DFT-r2SCAN gives tetragonal SrCuSeF (P4/nmm) a highest longitudinal-optic (LO) polar mode frequency of 381 1/cm. r²SCAN+rVV10 and PBEsol+U predicts that tetragonal BaLa$_2$MnSe$_5$ (I4/mcm) has a highest longitudinal-optic (LO) polar mode frequency of 295 1/cm. r²SCAN+U and HSE06 gives FeGaSbO6 (C2/c) a highest longitudinal-optic (LO) polar mode frequency of 738 1/cm. DFT-r2SCAN gives hexagonal Ba$_3$Sc$_2$TeO$_9$ (P6$_3$mc) a highest longitudinal-optic (LO) polar mode frequency of 804 1/cm. r²SCAN and r²SCAN+rVV10 gives orthorhombic SrLaAgTe$_2$Se (Cmcm) a highest longitudinal-optic (LO) polar mode frequency of 177 1/cm. DFT-r2SCAN gives hexagonal LuInO$_3$ (P6$_3$cm) a highest longitudinal-optic (LO) polar mode frequency of 645 1/cm. r²SCAN+U and HSE06 gives ReO3-type FeF$_3$ (Pm-3m) a highest longitudinal-optic (LO) polar mode frequency of 685 1/cm. r²SCAN and HSE06 gives monoclinic SrLaZnRuO$_6$ (Pc) a highest longitudinal-optic (LO) polar mode frequency of 714 1/cm.